| Compound | Space group | Case | Functional | Remark | Result |
|---|---|---|---|---|---|
| isokite (MgCaPO4F) | - | neutral vacancy on the Ca sublattice, 32-atom supercell | r²SCAN | - | net spin moment of the cell 2 μB; largest spin moment on one atom 0.301 μB |
| AlCoMn2 | F-43m | Zn dopant on an Al site, Zn doping level: 25% | r²SCAN | doubtful: the run may have ended in a false, metastable or unconverged electronic or spin state | lattice constant a 5.883 Å; mean distance from the doped site to its 8 nearest neighbours 2.547 Å; change in volume per atom -1.194 % |
| ScIr2In | P4/mmm | Pd substituting for Ir, 1 in 16 | r²SCAN | - | density of states within about 0.4 eV of the Fermi level 0.241 states/eV per atom |
| Ta3NbCo8Ga4 | Pm-3m | - | PBEsol+DMFT | - | calculated band gap 0.00 eV |
| ordered Cd0.6Hg0.2Zn0.2S | R3m | (11-20) facet, slab thickness = 6.1 Å | HSE06 | - | calculated band gap 2.53 eV |
| La5Mg4Sr | P4/mmm | neutral vacancy on the Mg sublattice (site 1 of 2), 40-site supercell, all Δμ = 0 relative to the elemental phases | HSE06 | doubtful: it includes the strain energy of another functional's geometry | defect formation energy 1.53 eV |
| FeMnNi2 | C2 | - | HSE06 | doubtful: it includes the strain energy of another functional's geometry | energy of mixing from NiFe and NiMn in the P2/m structure -0.926 meV/atom |
| MnTiSe4 | C2/m | freestanding sheet, number of layers: 1 | r2SCAN+rVV10 | - | density of states within about 0.2 eV of the Fermi level 0.248 states/eV per atom; spin polarisation near the Fermi level 74.81 %; largest spin moment on one atom 3.312 μB |
| PtTi | - | film, in (110) orientation,, about 8 Å thick, with nickel in place of the outermost platinum | r²SCAN | - | density of states within about 0.2 eV of the Fermi level 0.755 states/eV per atom |
| ordered WS1.5Te0.5 | Cm | freestanding sheet, 3-layer | r2SCAN+D3(BJ) | doubtful | work function 5.87 eV |
| A15 PdV3 | - | Hf dopant on a Pd site, on 1 of 8 sublattice sites | PBEsol | - | density of states within about 0.4 eV of the Fermi level 1.255 states/eV per atom |
| NiPd5 | P4/mmm | (101) facet, slab thickness = 10.6 Å | WC | - | work function 4.76 eV |
| Ga2Au3AgTi2 | P4mm | - | HSE06 | - | calculated band gap 0.00 eV |
| AgIn6Au5Sn3 | P1 | Bi substituting for In (site 1 of 6), 1 in 12 | mBEEF | doubtful: it includes the strain energy of another functional's geometry | substitution energy 0.61 eV |
| BaAuIn2Si | I4mm | - | PET-MAD-S 1.6 (machine-learned potential) | - | shear modulus (Hill average) 30.11 GPa; Young's modulus (Hill average) 77.06 GPa; elastic constant C11 88.95 GPa; elastic constant C12 37.29 GPa; elastic constant C13 45.30 GPa; elastic constant C33 91.66 GPa |
| Al2Ga3B3P8 | P222 | - | LDA | doubtful: it includes the strain energy of another functional's geometry | energy of formation -0.26 eV/atom |